Computed values

| Formula | System | Method | Remark | Result |
|---|---|---|---|---|
| wurtzite-type Al₀.₆₇Sc₀.₃₃N doped with zinc on 4.17% of the cation sites and oxygen on 4.17% of the anion sites | stress-free, one quasi-random Al30Sc16Zn2N46O2 cell | LDA | the same calculation in r2SCAN+rVV10 missed its lab check | electromechanical coupling factor kt² 31.1 % |
| polar orthorhombic (Pca21) HfO2 with Gd on 3.12% of the cation sites and F on 1.56% of the anion sites | stress-free, one quasi-random Hf31GdO63F cell, uniform polarization reversal with the polar and spacer layers swapping roles | LDA | the same calculation in r2SCAN+rVV10 missed its lab check; another path to the same state is lower; real films switch at far lower fields | intrinsic coercive field from the maximum slope of the switching path, forward 21.8 MV/cm; backward-switching intrinsic Ec, from the steepest gradient of the energy–polarization path 19.8 MV/cm |